Simulation summary

Crystal, Symmetry, Method, Bulk modulus [GPa]
Ca2HfO4, Pbca, r²SCAN, 139